cleavage of the Si–N bond of the silicon nitride cluster model Si(NHSiH3)F2-NHSiH3 by HF in aqueous solution, associative pathway, 3 additional explicit waters, etchant concentration 1 mol/L by LC-ωPBE-D3(BJ)/SMD//B3LYP-D4 (remark: this method missed its lab check; ωB97M-V's Si-N barriers are far below those from measured etch rates) → maximum Gibbs energy rise from the reactants or any minimum to a later transition state at 25 °C 43.0 kJ/mol, log10 k (Eyring, per bond, k in s⁻¹, 25 °C, 1 M etchant) 5.3
amorphous InGaZnO4, In atom (bonded to 5 O and 1 H; to 6 O without the defect; 2.32 Å from the defect) at an O vacancy holding two H (charge +2; as one H on metal and a hydroxyl; the missing O was bonded to 3 In and 1 Zn; nearest metals In at 1.8 Å, Zn at 2.0 Å, In at 2.4 Å, In at 2.6 Å and Ga at 3.5 Å) by DFT (r2SCAN) (remark: not checked against measurements; a learned potential made the glass; includes a lasting rearrangement of the glass; without the cell's charged background, about 0.2 eV higher per unit of positive charge; with the core hole its sign may differ) → initial-state In 1s binding energy relative to the average for indium in the defect-free film 0.34 eV, initial-state In 1s core-level binding energy shift relative to the same atom in the defect-free structure 0.48 eV
isolated system of one neutral scandium atom and one neutral gold atom, best candidate found for the electronic ground state by scalar-relativistic r2SCAN → E(HOMO) at a distance of 0.3 Å -4.42 eV, E(HOMO) at a distance of 0.35 Å -4.94 eV, E(HOMO) at a distance of 0.4 Å -4.77 eV, E(HOMO) at a distance of 0.45 Å -1.79 eV, E(HOMO) at a distance of 0.5 Å -3.12 eV, E(HOMO) at a distance of 0.6 Å -3.65 eV
Langmuir–Hinshelwood step Al(CH3)2* + MoO2I2* → Al(CH3)2I* + MoO2I* on Mo(321) by harmonic transition-state theory on r2SCAN+rVV10//rev-vdW-DF2 (remark: the same calculation in rev-vdW-DF2 missed its lab check on barriers; the barrier may be too low, as DFT didn't follow the whole path; only an estimate, as no saddle converged) → log10 of the forward rate constant in s⁻¹ at 200 °C, per site at unit coverages 6.7, log10 of the forward rate constant in s⁻¹ at 300 °C, per site at unit coverages 7.6, log10 of the forward rate constant in s⁻¹ at 400 °C, per site at unit coverages 8.3
amorphous Si3N4 with surface concentrations [F] = 4.3 nm⁻² and [NH] = 4.3 nm⁻², etch step (*N)3SiF + CHF3(g) → (*N)2SiF2 + *N(CHF2) (CHF3 breaking the Si-N back bond), site: Si, initial bonds: F 1.58 Å, N 1.73 Å, N 1.77 Å, N 1.80 Å, bond broken: 1.73 Å, cell area: 1.16 nm² by transition-state theory on HSE06-D3(BJ)//r2SCAN+rVV10 (remark: r2SCAN+rVV10 missed its lab check on barriers; a lower path may exist; its edge-sharing tetrahedra may be unusually reactive; one patch of a glass that a learned potential made; one site of one small amorphous model; the surface is metastable, as it has a lower form) → log10 of the reaction rate per free site in s⁻¹ from the gas phase at 1 Torr and 25 °C -51.9, log10 of the reaction rate per free site in s⁻¹ from the gas phase at 1 Torr and 250 °C -28.7, log10 of the reaction rate per free site in s⁻¹ from the gas phase at 1 Torr and 600 °C -16.2, decadic logarithm of the barrier-crossing rate constant in s⁻¹ from the adsorbed state at 25 °C -45.6, decadic logarithm of the barrier-crossing rate constant in s⁻¹ from the adsorbed state at 250 °C -20.9, decadic logarithm of the barrier-crossing rate constant in s⁻¹ from the adsorbed state at 600 °C -7.7
third transition state in the aqueous cleavage of the Si-Si bond of SiH2(OH)-Si(OH)3 (a cluster model of silicon) by OH⁻, 3 further explicit waters, etchant at 1 mol/L, associative path; at this point: H transfer by ωB97M-V/SMD//B3LYP-D4 → IAO net charge q(Si) of the central atom 1.35 e, IAO partial charge of the leaving silicon atom 1.10 e
gas-phase reaction SiH3(NEt2) + H2O → SiH2(NEt2)(OH) + H2 by transition-state theory on ωB97M(2)//PBE0-D3(BJ) (remark: not checked against measurements; the barrier from the reactants' complex may be much higher) → decadic logarithm of the rate per molecule (s⁻¹) at T = 200 °C with 100 Pa of the co-reactant -12.8, decadic logarithm of the rate per molecule (s⁻¹) at T = 300 °C with 100 Pa of the co-reactant -10.3, decadic logarithm of the rate per molecule (s⁻¹) at T = 400 °C with 100 Pa of the co-reactant -8.5
initially bare monoclinic ZrO2(-111), after replacing 5.3 O per nm² by 2 Br each, removal of one surface atom as ZrBr4(g), 1.33 nm² cell by r2SCAN+rVV10 (remark: not checked against measurements; a rebuilt layer, which a real surface needn't reach; an upper bound) → removal energy at the easiest site found, with any ligands taken from the surface 3.34 eV
Ba-substituted perovskite SrTiO3 (3 Ba on Sr sites per 4 formula units), lowest arrangement found, (111) film clamped to the lattice of SrRuO3, space group Pm by r2SCAN+rVV10 (remark: not checked against measurements; for one orientation of the dopants) → effective coordination number of Sr 11.8, largest strontium shift from the ideal position 0.10 Å, avg. bond distance for Ti 1.953 Å, minimum bond length around Ti 1.878 Å, effective coordination number of Ti 5.6, largest titanium shift from the ideal position 0.14 Å
HBr adsorbed on 4H-SiC(0001), with one OH on each top Si atom, coverage 1.02 per nm², intact by r2SCAN+rVV10 (remark: an idealized termination) → energy cost of deforming the surface to its adsorbed geometry 0.05 eV, adsorbate preparation energy 0.02 eV, adsorbate-surface interaction energy relative to the deformed fragments -0.38 eV, non-local van der Waals contribution to the adsorption energy -0.12 eV, ΔZPVE upon adsorption 0.05 eV, ω_max of the adsorbate (harmonic) 2225 cm^-1
substitutional Cl on one Al site 4.0 Å below the Al-terminated Al3Ta(110) surface by r2SCAN+rVV10 on rescaled rev-vdW-DF2 geometries (remark: the same calculation in rev-vdW-DF2 missed its lab check on pure metals) → reaction energy for substituting Cl for Al, consuming HCl(g) and yielding ½ H2(g) and Al(s) 3.95 eV
gas-phase reaction RhCp(CO)(CNMe) → RhCp(CO) + CNMe, CNMe: methyl isocyanide by CCSD(T)//PBE0-D3(BJ) (remark: not checked against measurements; a ground state's spin is unsure) → enthalpy of bond dissociation at 298 K 233.8 kJ/mol
Te_Mo in free-standing monolayer 2H-MoTe2 by r2SCAN+rVV10 + spin-orbit coupling (remark: its spin or shape changed in this method; such values missed their lab check) → donor level (+/0) above E_v -0.04 eV, donor level (+/0) below E_c 1.08 eV, charge-state transition energy E(+1/0) on the absolute vacuum scale -4.99 eV, acceptor level (0/−) above E_v 0.62 eV, acceptor level (0/−) below E_c 0.42 eV, charge-state transition energy E(0/-1) on the absolute vacuum scale -4.33 eV
CH4 adsorbed on an amorphous Al2O3 surface carrying 7.2 F per nm², adsorbed without dissociation, 0.90/nm² by RPBE-D3//r2SCAN+rVV10 (remark: not checked against measurements; one small patch, and a learned potential made the glass; the surface is metastable, as it has a lower form) → adsorption energy (negative if bound) -0.23 eV
the reaction CH2CNC* → CH2C* + CN* on Co/Si-terminated CoSi(100) by harmonic transition-state theory on optB88-vdW//rev-vdW-DF2 (remark: the same calculation in rev-vdW-DF2 missed its lab check on barriers) → log10 of the forward rate coefficient in s⁻¹ at 200 °C 3.3, log10 of the forward rate coefficient in s⁻¹ at 300 °C 5.2, log10 of the forward rate coefficient in s⁻¹ at 400 °C 6.5, log10(k_rev/s⁻¹) at 300 °C, per site at unit coverages 8.1
CCHCH2O adsorbed on Pt(111) by rev-vdW-DF2 (remark: this method missed its lab check) → E_form (ref. CH4(g), H2O(g), H2(g)) 3.77 eV
electron-attachment-induced fragmentation of vapor-phase SnH2F2 into SnHF2⁻ and neutral H by r2SCAN-D4//ωB97X-D3(BJ) (remark: not checked against measurements) → thermochemical onset at 0 K 0.06 eV
homogeneous gas reaction in which VOCl3 and Si2H6 swap ligands to yield VH(O)Cl2 and SiH3SiH2Cl by r2SCAN-D4//ωB97X-D3(BJ) (remark: not checked against measurements) → ΔH_rxn at 298 K 65.0 kJ/mol
bare Ru(0001) versus methylated amorphous SiO2 (a model of SiOCH), with 2.8 Si-CH3 and 1.4 OH per nm², initial uptake of tricarbonyl(1,3-cyclohexadiene)ruthenium with no inhibitor, precursor at 10 Pa by transition-state theory on rev-vdW-DF2//r2SCAN+rVV10 (no better than guessing on published processes) (remark: this method missed its lab check on sticking probabilities; first steps on ideal surfaces, not a film's selectivity; one patch of a glass that a learned potential made; the limits are for a further step that takes 1 s or no time; the slab may have a lower form; this approach missed its lab check on selectivity; uptake on Ru(0001) may be too high) → lower bound on log10 of the ratio of uptake rates, Ru(0001) to SiOCH, at 150 °C 15.1, lower bound on log10 of the ratio of uptake rates, Ru(0001) to SiOCH, at 250 °C 13.5, lower bound on log10 of the ratio of uptake rates, Ru(0001) to SiOCH, at 350 °C 12.4, upper limit of log10(R_Ru(0001)/R_SiOCH) for uptake at 150 °C 17.6, upper limit of log10(R_Ru(0001)/R_SiOCH) for uptake at 250 °C 15.3, upper limit of log10(R_Ru(0001)/R_SiOCH) for uptake at 350 °C 13.7
gaseous TaMeCl2, name: dichloro(methyl)tantalum by ωB97M-V//ωB97X-D3(BJ) (remark: the singlet is spin-contaminated, so the true gap may differ much; a ground state's spin is unsure) → E_el(S = 0) − E_el(S = 1) -0.02 eV
elementary step Mo(NH2)F6* → Mo(NH2)F5* + F* on β-Mo2N(001) (Mo/N termination) by harmonic transition-state theory on rev-vdW-DF2 (remark: this method missed its lab check on barriers; the program warned about an electronic state) → log10 of the forward rate coefficient in s⁻¹ at 200 °C 12.2, log10 of the forward rate coefficient in s⁻¹ at 300 °C 12.4, log10 of the forward rate coefficient in s⁻¹ at 400 °C 12.6, log10(k_rev/s⁻¹) at 300 °C, per site at unit coverages 3.0
In-Ga-O in the amorphous phase (In:Ga at. ratio 3:1), O atom (bonded to 2 In and 1 Ga; 3.28 Å from the defect) at interstitial H (charge -1; as a hydroxyl; nearest metals In at 2.6 Å, Ga at 2.6 Å, In at 2.8 Å, In at 2.8 Å and In at 3.1 Å) by DFT (r2SCAN) (remark: such values missed their lab check; a learned potential made the glass; it may ionize in a larger cell; metals trap two of the electrons, and in HSE06 such forms are almost never as stable as charge +1; includes a lasting rearrangement of the glass) → NQCC C_Q for ¹⁷O 4.01 MHz, asymmetry parameter η of the electric field gradient tensor 0.60
amorphous In-Ga-Zn oxide (In:Ga:Zn = 2:2:1), 7 non-hydroxyl O atoms (those within 4 Å of the defect) at interstitial H (charge -1; as a hydroxyl; nearest metals Zn at 2.2 Å, In at 2.5 Å, In at 2.6 Å, Ga at 2.7 Å and Zn at 2.7 Å) by DFT (r2SCAN) (remark: not checked against measurements; a learned potential made the glass; metals trap two of the electrons, and in HSE06 such forms are almost never as stable as charge +1; includes a lasting rearrangement of the glass; without the cell's charged background, about 0.2 eV higher per unit of positive charge) → mean initial-state ΔE_B(O 1s) relative to the same atoms with no defect 0.17 eV
Pca2₁ Hf0.5Zr0.5O2 with 3.12% Ta on cation sites and 1.56% N on anion sites, no applied stress, Zr16Hf15TaO63N quasirandom supercell (one configuration), homogeneous reversal via polar-spacer layer interchange by r2SCAN+rVV10 (remark: another path to the same state is lower) → V‡ per cation site 35.67 Å³, calculated band gap (at the transition state) 4.35 eV
Mo in place of one Ta atom in the top plane of the Ta(110) surface by rev-vdW-DF2 (remark: this method missed its lab check on pure metals) → Mo-for-Ta substitution energy vs. solid molybdenum and tantalum -0.17 eV, segregation energy relative to the equivalent site 4.6 Å below the surface (negative if this site is favored) 0.22 eV
hexagonal elemental ruthenium in P63/mmc, N interstitial at the (0001) I1 stacking fault by DFT (r2SCAN) (remark: not checked against measurements) → ΔE_seg, most favourable site in the fault, negative values favouring segregation -0.937 eV
bare (100) surface of TiN, ordered monolayer of the phosphonic acid C11H25O3P (R-PO(OH)2 → RPO3H* + ½ H2, R = undecyl) by optB88-vdW on rev-vdW-DF2 geometries (remark: this kind of calculation missed its lab check) → energetically most favorable coverage on a per-molecule basis (out of 3.2, 3.74 and 4.48) 4.48 molecules/nm²
Si at the coincidence interface of Cu(111) with bcc Ta(110), 0.78 nm² of interface per solute atom, supercell with 14:10 surface cells, rotation angle 10.2°, in-plane strains in Ta of 3.1% and -2.7% by RPBE (remark: the same calculation in r2SCAN missed its lab check; an idealized interface, with no sites tried inside the Ta; the conductor would break within itself first) → Rice-Wang ΔW_sep per solute, solute retained on the cleaved Cu surface (< 0 embrittling) 0.08 eV
aqueous oxidation of the Si-Si bond of SiH-Si under the dimer of a nine-atom cage cut from Si(100) and capped with H (a cluster model of silicon) by peracetic acid, +3 explicit H2O, 1 M etchant, 1-step oxidation by ωB97M-V/C-PCM//B3LYP-D4 (remark: this method missed its lab check) → Gibbs free energy of association of the separated reactants into the reactant complex at 25 °C 33.5 kJ/mol, Gibbs energy of the transition state relative to the separated reactants (2 Si-O bonds form, Si-Si breaks, O-O breaks and 4 H transfers, 25 °C) 128.2 kJ/mol, ΔG of the product complex vs. separated reactants (25 °C) -448.2 kJ/mol
gaseous Ta(vinyl)F4, name: tetrafluoro(vinyl)tantalum by B2GP-PLYP-D3(BJ)//ωB97X-D3(BJ) (remark: not checked against measurements) → vertical ionisation energy (VIE) 11.17 eV, adiabatic IP 9.81 eV, electron affinity (vertical) 0.57 eV, electron affinity (adiabatic) 1.15 eV, E(neutral) − E(anion) at the anion's equilibrium geometry 1.62 eV
amorphous HfO2 with 6.7 OH/nm², reaction O-[C3H7Cl2Si]* + HfCp(NMe2)3 → O-Hf(C5H5)(NMe2)2* + [C3H7Cl2Si]NMe2 (HfCp(NMe2)3 = (cyclopentadienyl)tris(dimethylamido)hafnium) at a full inhibitor layer of trichloro(propyl)silane (bound by Si(nPr)Cl3 + H* → SiC3H7Cl2* + HCl; 2.5 per nm²), in-plane cell area 1.19 nm² by rev-vdW-DF2//r2SCAN+rVV10 (remark: not checked against measurements; from a constrained structure, not a true saddle; one patch of a glass that a learned potential made) → saddle-point energy relative to the isolated reactants 2.94 eV, reaction barrier from the adsorbed state 3.67 eV
adsorbate-free Al(111), O atom (bonded to 2 H, and to Al of the surface) of intact adsorbed H2O, adsorbate coverage of 0.91 per nm² by r2SCAN+rVV10 → bonded O–H distance 0.97 Å, O–Al bond length to the surface 2.09 Å, height h above the top non-H atom of the adsorbate-free slab 2.3 Å